DFT results

N-covered Al(100) at a coverage of 6.3 N atoms/nm², starting from the clean surface (surface area of 1.27 nm² per cell) was studied in r²SCAN+rVV10 (remark: a rebuilt layer, which a real surface needn't reach; this method missed its lab check on level shifts), where its work function equals 3.86 eV and its ΔWF vs. unmodified surface equals -0.56 eV. the bare tungsten (100) facet (surface area of 0.80 nm² per cell) was studied in r²SCAN+rVV10 (remark: r2SCAN+rVV10's magnetism here may be an artefact), where its work function equals 4.43 eV. A substrate-free layer, 1.85 nm thick, parallel to the (111) plane of ScAl (Pm-3m, No. 221) (19-atomic-layer slab with two Al-terminated surfaces) was studied in r2SCAN (remark: this method missed its lab check on elements' work functions), where its work function equals 4.60 eV. Within r2SCAN, a substrate-free layer, 1.09 nm thick, parallel to the (111) plane of Nb3Al (Pm-3n, No. 223) (15-atomic-layer slab with two Al-terminated surfaces) (remark: this method missed its lab check on elements' work functions) is found to have a work function of 3.98 eV. H adsorbed on clean ZrN(100), coverage 7.2 nm⁻² (surface area of 0.84 nm² per cell) was studied in RPBE//r²SCAN+rVV10 (remark: a rebuilt layer, which a real surface needn't reach), where its work function equals 4.00 eV and its ΔWF vs. unmodified surface equals 1.88 eV. Within r2SCAN, a substrate-free layer, 1.13 nm thick, parallel to the (100) plane of HfN (Fm-3m, No. 225) (5-layer slab) (remark: this method missed its lab check on elements' work functions) is found to have a work function of 2.12 eV. Within r2SCAN, a free-standing 1.1 nm thick (100) film of CoSi (P213) (20 atomic layers, both faces Co/Si-terminated and cut 0.87 Å above the next Co/Si layer, with 5.2 Cl atoms/nm² adsorbed in an ordered layer on the top face) (remark: this method missed its lab check on elements' work functions; magnetic here, unlike the bulk, perhaps spuriously) is found to have an average work function of the top and bottom surfaces of 4.93 eV. Within rev-vdW-DF2, an adlayer of CH3O on Al-terminated D023-ZrAl3(110) (1.47 nm² cell) (remark: the surface itself rearranges) is found to have an electron work function at a surface coverage of 8.2 nm⁻² of 2.15 eV, an average Bader charge per adsorbate at a coverage of 8.2 nm⁻² of -0.95 e, an electron work function at a surface coverage of 10.9 nm⁻² of 2.75 eV and an average Bader charge per adsorbate at a coverage of 10.9 nm⁻² of -0.92 e. Within RPBE on rescaled r²SCAN geometries, a substrate-free layer, 1.13 nm thick, parallel to the (101) plane of W2N (I41/amd, No. 141) (slab of 18 atomic layers with two tungsten-terminated surfaces, each cleaved 0.94 Å above the subsurface N/W layer) (remark: this method missed its lab check on elements' work functions) is found to have a work function of 4.20 eV. A free-standing [111] NW (diameter 0.59 nm) of Mo3Si (Pm-3n, No. 223) (16 atoms per unit cell, composition Mo12Si4) was studied in RPBE on rescaled r²SCAN geometries (remark: this method missed its lab check on elements' work functions; counted from a Fermi level inside its gap), where its work function equals 3.66 eV. Within PBEsol on rescaled r²SCAN geometries, a substrate-free layer, 1.34 nm thick, parallel to the (100) plane of TaC (Fm-3m, No. 225) (6-layer slab) (remark: this method missed its lab check on elements' work functions) is found to have a work function of 3.73 eV. Within RPBE//r²SCAN+rVV10, originally bare cubic-phase TaN(100) in which 7.8 N per nm² were replaced by 2 O apiece (surface area of 0.77 nm² per cell) (remark: a rebuilt layer, which a real surface needn't reach; r2SCAN+rVV10's magnetism here may be an artefact; the slab may be too thin; the starting surface has a lower form) is found to have a work function of 4.64 eV and a ΔWF vs. unmodified surface of 1.70 eV. Within PBEsol on rescaled r²SCAN geometries, a free-standing 0.84 nm diameter [0001] nanowire of Ni2Al3 (P-3m1) (20 atoms per repeat, as Al12Ni8) (remark: this method missed its lab check on elements' work functions) is found to have a work function of 4.51 eV. Within PBEsol on rescaled r²SCAN geometries, a free-standing [110] NW (diameter 0.46 nm) of Al2Sc (Fd-3m, No. 227) (5 atoms per unit cell, composition Al3Sc2) (remark: this method missed its lab check on elements' work functions) is found to have a work function of 3.54 eV. O-covered Rh(111) at a coverage of 5.4 O atoms/nm², starting from the clean surface (surface area of 0.75 nm² per cell) was studied in rev-vdW-DF2//r²SCAN+rVV10 (remark: r2SCAN+rVV10 missed its lab check on level shifts; r2SCAN+rVV10's magnetism here may be an artefact), where its work function equals 6.04 eV and its ΔWF vs. unmodified surface equals 0.60 eV. Within RPBE on rescaled r²SCAN geometries, a substrate-free layer, 0.41 nm thick, parallel to the (10-11) plane of VSi2 (P6222, No. 180) (9-layer slab, Si-terminated on both sides, outermost Si–Si interlayer spacing 0.60 Å before relaxation) (remark: this method missed its lab check on elements' work functions) is found to have a work function of 4.80 eV.